With ωB97M-V//ωB97X-D3(BJ), we obtain for gaseous GeF4(NCMe) (name: (acetonitrile)tetrafluorogermanium) a weight of Ge-centered 4s orbitals in the fragmented anion's excess-electron orbital of 38 %, a weight of F-centered 2p orbitals in the fragmented anion's excess-electron orbital of 35 %, a weight of Ge-centered 4p orbitals in the fragmented anion's excess-electron orbital of 20 %, an excess-electron orbital weight outside the occupied shells of the isolated atoms (dissociated anion) of 5 % and a r$_{rms}$ of the excess-electron orbital (fragmented anion) of 1.7 angstrom.